Computed values

Cu3Al in Pmmn, orthorhombic, complex of one Cu atom on an Al site and one Al vacancy, a < b setting; RPBE + transition-state theory with r²SCAN vibrations (remark: the same calculation in r2SCAN missed its lab check on diffusion in compounds; its lowest form is Cu vacancy plus 2 × Cu on Al's site); log10 of the defect diffusion coefficient along the a axis in cm²/s at 300 °C: -10.1
amorphous SiCN:H with a hydrogen content of 21 at.% (simulation cell Si46N32C26H28), reaction Si-H + NH3 → Si-NH2 + H2 of one molecule with one Si-H bond, for cleavage of one typical Si–H bond of length 1.48 Å, Si center bound to 1 H, 1 N and 2 C, departing H bound to 1 Si; PBE0-D3(BJ) on r²SCAN+rVV10 geometries (remark: barely checked against measurements; the glass is a bond-switching model; this glass's gap and easiest reactions may be those of defects; probably about 0.2 eV too low, to judge by coupled cluster on molecules); TS energy (relative to the isolated molecule and bare glass): 1.93 eV; barrier to reaction from the molecule's energetically most favourable state beside the bond: 2.37 eV
In-Ga-Zn oxide (amorphous, 2:1:1 metal atomic ratio), O atom (bonded to 3 In; 2.72 Å from the defect) at an O vacancy (charge +2; the missing O was bonded to 4 In; nearest metals In at 2.1 Å, In at 2.5 Å, In at 2.6 Å, In at 2.7 Å and Zn at 3.6 Å); HSE06 on r²SCAN geometries (remark: such values missed their lab check; a learned potential made the glass); ¹⁷O QCC (C_Q): 6.13 MHz
wurtzite ZnO doped with Al (8.33% of cation sites), charge-compensated by cation vacancies (4.17% of cation sites), fully relaxed Zn42Al4O48 supercell, one special quasi-random structure; HSE (remark: not checked against measurements); longitudinal sound velocity v_33^D: 6.35 km/s
Rh5Ge3 in Pbam, r2SCAN structure, axes c < a < b; r²SCAN + spin-orbit coupling; G/A (ballistic) across (001): 0.391 ×10¹⁵ S/m²; G/A (ballistic) across (100): 0.361 ×10¹⁵ S/m²; G/A (ballistic) across (010): 0.255 ×10¹⁵ S/m²; G/A (ballistic) across (110): 0.340 ×10¹⁵ S/m²; G/A (ballistic) across (101): 0.382 ×10¹⁵ S/m²; G/A (ballistic) across (011): 0.381 ×10¹⁵ S/m²
gas-phase reaction Si(NHMe)(NMe2)3 → Si(NMe2)3 + NHMe; a collision-limit estimate on CCSD(T)//PBE0-D3(BJ) (remark: not checked against measurements); upper-limit estimate of log10(k_∞ / s⁻¹) at T = 200 °C: -28.0; upper-limit estimate of log10(k_∞ / s⁻¹) at T = 300 °C: -19.6; upper-limit estimate of log10(k_∞ / s⁻¹) at T = 400 °C: -13.8
the gas-phase silylation Al(CH3)3 + SiHCl3 → Al(SiCl3)(CH3)2 + CH4; ωB97X-D3(BJ); entropy of activation at 298 K with respect to the free reactants (singlet channel, 1 bar standard state): -162.1 J/(mol K); ZPVE term in the enthalpy barrier for the singlet channel with respect to infinitely separated reactants: 1.2 kJ/mol
Sr-doped polar orthorhombic ZrO2 (Pca2₁) with Sr on 3.12% of cation sites and charge-compensating vacancies on 1.56% of O sites, uniform cation-plane-crossing switching path through Pbcm (oxygen crosses), (001) film, ε_biax = +1%, one quasirandom Zr31SrO63 cell; DFT-LDA (remark: the same calculation in r2SCAN+rVV10 missed its lab check; real films switch at far lower fields); E_c,int from the path's maximum slope, forward direction: 15.1 MV/cm; intrinsic coercive field from the maximum slope of the switching path, backward: 15.1 MV/cm